Computed values

[r2SCAN+rVV10] InAl3P3Sb [R3m], neutral In vacancy, 32-atom cell: largest spin moment on one atom = 0.370 μB
[r2SCAN+rVV10] Ca₃Fe₃Si₂SbO₁₄ [P321, No. 150] (remark: not the ground state): largest spin moment on one atom = 3.909 μB
[HSE06] orthorhombic BiFeO₃ (remark: not the ground state): largest spin moment on one atom = 4.194 μB [measured: BiFeO3 (R3c): ordered moment 3.8 μB (for Fe, approximate)]
[PBEsol+SOC] MnS₂O₆F₂ [P-3, No. 147]: largest spin moment on one atom = 4.526 μB, largest orbital moment on one atom, in size = 0.000 μB
[TASK] orthorhombic KNbO₃, point defect Hf_K, 25% Hf doping: largest spin moment on one atom = 0.694 μB
[SCAN+rVV10] MgTe [F-43m], Na substituting for Mg, 1 in 16: largest spin moment on one atom = 0.089 μB
[HSE06] Li₂MgSi [F-43m, No. 216], neutral point defect V_Li (next to 4 Li and 4 Mg), supercell of 64 atoms: largest spin moment on one atom = 0.025 μB
[r2SCAN] (10-10) BaMnP₂S₈ surface [P-3, No. 147], 10.0 Å slab: largest spin moment on one atom = 3.528 μB
[HSE12s] TiVRuSn [F-43m, No. 216]: largest spin moment on one atom = 2.729 μB
[HSEsol] EuTaO₄ [C2/c, No. 15]: largest spin moment on one atom = 5.962 μB
[PBEsol+SOC] CaWO₄ [C2/c, No. 15], point defect Lu_Ca, 1 out of 4 (remark: doubtful: differences from other cells or methods may come from unequal k-meshes, smearings or other settings): largest spin moment on one atom = 0.483 μB
[r2SCAN] (001) TlFeBr₃ surface [Pnma, No. 62], 7.5 Å slab: largest spin moment on one atom = 3.586 μB
[PBEsol+SOC] orthorhombic GdF₃: largest spin moment on one atom = 6.762 μB, largest orbital moment on one atom, in size = 0.011 μB
[r2SCAN+SOC] (001) NiWO₄ surface [P2₁/c, No. 14], 5.0 Å slab: largest spin moment on one atom = 1.651 μB, largest orbital moment on one atom, in size = 0.094 μB
[r2SCAN] RbCaVCl₆ [P312, No. 149]: largest spin moment on one atom = 1.914 μB
[optPBE-vdW] CmCl₃ [P6₃/m, No. 176]: largest spin moment on one atom = 6.753 μB
[PBEsol] β-Mn₃Al₉Si (remark: doubtful: the moment doesn't fit the electron count, so bands are partly filled on this k-mesh): largest spin moment on one atom = 0.925 μB
[OFR2] AmI₂ [P2₁/c, No. 14]: largest spin moment on one atom = 6.827 μB
[LDA+U] CoTeMoO₆ [P2₁2₁2, No. 18], nanosheet, number of layers: 1 (remark: not the ground state): largest spin moment on one atom = 2.630 μB
[PBEsol] (11-20) RbFeO₆I surface [P312, No. 149], 5.0 Å slab: largest spin moment on one atom = 2.576 μB
[PBEsol] (11-20) Ti₃CrN₄ surface [R-3m, No. 166], 7.4 Å slab (remark: doubtful: the result may have an error that comes from the set-up or the analysis): largest spin moment on one atom = 1.816 μB
[PBEsol] PtNi2Cu3 [Cm], neutral Pt-on-Cu antisite (site 3 of 3), 36-atom cell: largest spin moment on one atom = 0.088 μB
[r2SCAN] NaBa₂RuO₆, film with its surfaces parallel to the (110) planes, approximately 12 Å thick, with C on the outermost O sites: largest spin moment on one atom = 1.163 μB
[EV93] Na₂ScCrO₄ [P2/m, No. 10]: largest spin moment on one atom = 2.831 μB
[LDA] Cs₂ScCoBr₆ [P-3m1, No. 164]: largest spin moment on one atom = 1.944 μB
[TASK] SrCuF4 [I4/mcm]: largest spin moment on one atom = 0.760 μB
[HSE06] (10-10) PdRuF₆ surface [R-3, No. 148], 7.2 Å slab: largest spin moment on one atom = 1.841 μB
[r2SCAN] ScCr2AlS6 [R3]: largest spin moment on one atom = 2.907 μB
[r2SCAN] VSnS4 [P21/c], (001) surface, 6.2 Å film: largest spin moment on one atom = 1.069 μB
[vdW-DF2] Cs₄CrSe₄ [I-42m, No. 121]: largest spin moment on one atom = 1.893 μB
[r2SCAN+rVV10] CuTa₂O₆ [P-1, No. 2] (remark: not the ground state): largest spin moment on one atom = 0.704 μB
[PBEsol+U] Na₄NpO₅ [I4/m, No. 87]: largest spin moment on one atom = 1.014 μB